Simulation summary

According to RPBE//rev-vdW-DF2, OSiO_ads on molybdenum (110) (remark: the same calculation in rev-vdW-DF2 missed its lab check) has a formation energy relative to H2O(g), SiH4(g) and H2(g) of -2.03 eV.

According to HSE06 (relaxed in HSE06), interstitial oxygen in amorphous indium gallium oxide (In:Ga = 1:2) (site forming a peroxide in charge state 0, one O bonded to Ga (1.83 Å) and In (2.26 Å), the other to two In (2.14 and 2.45 Å), Fermi level at the CBM, relative to ½O2) (remark: a learned potential made the glass; not checked against measurements, and a related check on crystals missed; one site in one model; includes a lasting rearrangement of the glass) has an E_form, charge state -1 of 0.08 eV and an E_form, charge state -2 of -1.43 eV.

At the rev-vdW-DF2 level, CHCHCHCHCHC adsorbed on Si-terminated tetragonal MoSi2(112) (remark: this method missed its lab check) shows an E_form using CH4 gas and H2 gas as references of 6.42 eV.

According to hybrid DFT (HSE06), one added water molecule (whole or as two hydroxyls) in amorphous In-Ga-Zn oxide (In:Ga:Zn = 1:2:1) (at a site beside a void where it rests at charge 0 as two hydroxyls, with O bonded to Ga at 1.83 Å, In at 2.09 Å, and O bonded to In at 2.13 Å, In at 2.28 Å, Fermi level at the conduction band minimum, against water vapour) (remark: a learned potential made the glass; not checked against measurements, and a related check on crystals missed; without dispersion; one site in one model) has an E_form, charge state 0 of -0.97 eV.

At the optB88-vdW//rev-vdW-DF2 level, atomic Co adsorbed on Co(0001) (remark: the same calculation in rev-vdW-DF2 missed its lab check) shows a formation energy against Co(s) of 0.98 eV.

At the rev-vdW-DF2 level, Rh(cyclo[C(CHCH3)CHCHCHCH])(chd) adsorbed on Rh(111) (chd: 1,3-cyclohexadiene) (remark: this method missed its lab check) shows a formation energy with Rh(s), CH4(g) and H2(g) as reference states of 10.59 eV.

According to DFT (r2SCAN), F on O's site in amorphous In-Zn oxide (In:Zn = 1:1) (at an O site originally bonded to In at 2.08 Å, In at 2.09 Å, In at 2.26 Å, In at 2.33 Å, Fermi level at the conduction band minimum, against ½F2 and ½O2) (remark: a learned potential made the glass; not checked against measurements; one site in one model) has an E_form, charge state +1 of -1.84 eV.

According to HISS, interstitial oxygen in amorphous gallium zinc oxide (Ga:Zn = 1:2) (Fermi level at the CBM, chemical potential set by ½O2, site forming a peroxide-type O–O dimer in the 0 charge state, one atom with bond lengths of 1.89 Å to Ga and 2.03 Å to Zn, the other 2.05, 2.23 and 2.24 Å to Zn) (remark: a learned potential made the glass; not checked against measurements, and a related check on crystals missed; a single hole may be bound too weakly; one site in one model) has an E_form, charge state -1 of -1.01 eV.

At the DD-PBE0 level, fluorine interstitial (F_i) in a-In-Ga-Zn-O with In:Ga:Zn = 5:1:6 (mean over sites, Fermi level at the conduction band minimum, against ½F2) (remark: a learned potential made the glass; not checked against measurements) shows an E_form, charge state -1 of -3.28 eV.

According to rev-vdW-DF2, COOH_ads on ruthenium (10-11) (remark: this method missed its lab check) has a formation energy relative to H2O(g), CH4(g) and H2(g) of 0.77 eV.

At the r2SCAN+rVV10//rev-vdW-DF2 level, PF2 on Al/Co-terminated CoAl(110) (remark: the same calculation in rev-vdW-DF2 missed its lab check; the slab's lower magnetic state isn't used) shows a formation energy relative to HF(g), PH3(g) and H2(g) of -3.22 eV.

According to DD-PBE0, an interstitial O2 molecule in amorphous Ga-Zn oxide (Ga:Zn = 1:1) (at a site beside a void where it rests at charge 0 as a triplet O2 molecule, with O bonded to no metal, and O bonded to no metal, Fermi level at the conduction band minimum, against O2 gas) (remark: a learned potential made the glass; not checked against measurements, and a related check on crystals missed; without dispersion; one site in one model; includes a lasting rearrangement of the glass) has an E_form, charge state -2 of -2.05 eV.

At the DD-PBE0 level, molecular N2 at an interstitial site in a-Ga-Zn-O (Ga:Zn atomic ratio 5:1) (for EF at the CB minimum and a reservoir of N2 gas, at the edge of a void where it settles at charge 0 as undissociated N2, one N having zero metal coordination and its partner attached to Zn at 2.44 Å) (remark: a learned potential made the glass; not checked against measurements; without dispersion; one site in one model) shows an E_form, charge state 0 of 1.97 eV.

At the DD-PBE0 level, fluorine interstitial (F_i) in a-In-Ga-Zn-O with In:Ga:Zn = 2:1:1 (site of a twofold-coordinated fluoride anion at charge -1, F–In distances of 2.11 and 2.30 Å, Fermi energy at the conduction band edge, with respect to ½F2) (remark: a learned potential made the glass; not checked against measurements; one site in one model; includes a lasting rearrangement of the glass) shows an E_form, charge state -1 of -3.41 eV.

According to DFT (r2SCAN), O-site F in amorphous In-Zn mixed oxide ([In]:[Zn] = 1:5) (relative to half a molecule each of F2 and O2, electron chemical potential at the CBM, O site with original nearest neighbours Zn at 1.98, 2.01 Å and In at 2.16, 2.23 Å) (remark: a learned potential made the glass; not checked against measurements; one site in one model; in a larger cell the conduction band may take its electrons) has an E_form, charge state -1 of 0.92 eV.

At the optB88-vdW//rev-vdW-DF2 level, C2H5 adsorbed on Si-terminated MnP-type RhSi(011) (axes b < a < c) (remark: the same calculation in rev-vdW-DF2 missed its lab check) shows an E_form using CH4 gas and H2 gas as references of 0.38 eV.